Task: estimate the one-shot HSE06 on r²SCAN+rVV10 orbitals and geometries result for a free-standing (112) slab of tetragonal (P42/nmc) Hf0.5Zr0.5O2 with 8 cation layers (indexing cell: 3.6 × 3.6 × 5.2 Å, cation order: alternating Hf/Zr planes, H2O coverage: 3 per 37 Å² cell on each face) (remark: not checked against measurements).
Answer: energy of the crystal that it was cut from relative to the bulk monoclinic (P21/c) phase 125.9 meV per cation